Crystal	Symmetry	Case	Functional	Remark	Result
cubic BAs	F$\bar{4}$3m	copper in an interstitial position (Cu$_{\mathrm{i}}$)	r²SCAN with HSE06 band edges	-	charge-state transition level (+/0) referenced to the VBM 1.79 eV; charge-state transition level (+/0) under the CBM 0.04 eV
3C-SiC	F-43m	vacancy of C next to interstitial H	r²SCAN	the atom fills the vacancy	charge-state transition level (3+/+) referenced to the VBM 0.50 eV
Ga$_4$GeSb$_2$Te	I$\bar{4}$2m	boron incorporated on the germanium sublattice (BGe)	HSE	-	charge-state transition level (0/-) referenced to the VBM 0.01 eV; charge-state transition level (0/-) under the CBM 0.90 eV
SiSe$_2$	I$\bar{4}$2d	fluorine incorporated on the selenium sublattice (FSe)	r²SCAN+rVV10 with HSE06 band edges	-	charge-state transition level (+/0) referenced to the VBM 1.38 eV; charge-state transition level (+/0) under the CBM 1.89 eV; charge-state transition level (0/-) referenced to the VBM 1.94 eV; charge-state transition level (0/-) under the CBM 1.33 eV
dehydroxylated pyrophyllite (Al$_2$Si$_4$O$_{11}$)	-	native oxygen interstitial (O$_{\mathrm{i}}$)	HSE	further charges may be stable	charge-state transition level (0/-) referenced to the VBM 2.54 eV; charge-state transition level (0/-) under the CBM 3.58 eV; charge-state transition level (-/2-) referenced to the VBM 3.59 eV; charge-state transition level (-/2-) under the CBM 2.53 eV
BaZnP$_2$O$_7$	P$\bar{1}$	hydrogen in an interstitial position (H$_{\mathrm{i}}$)	r²SCAN with HSE06 band edges	-	charge-state transition level (+/-) referenced to the VBM 4.43 eV; charge-state transition level (+/-) under the CBM 2.08 eV
wurtzite AlN	P63mc	S on N's site next to Zn on Al's site	r²SCAN	-	charge-state transition level (+/0) referenced to the VBM 0.02 eV
HfZrO4	Pc	Ga on Hf's site next to Ta on Hf's site, an ordered alloy	HSE	some electrons of Ga_Hf–Ta_Hf(-4) may be the host's own; some electrons of Ga_Hf–Ta_Hf(-5) may be the host's own; Ga_Hf–Ta_Hf(-5) may not be converged; the host may rearrange around Ga_Hf–Ta_Hf(-5); the host may rearrange around Ga_Hf–Ta_Hf(-4)	charge-state transition level (4-/5-) referenced to the VBM 5.47 eV; charge-state transition level (4-/5-) under the CBM 0.11 eV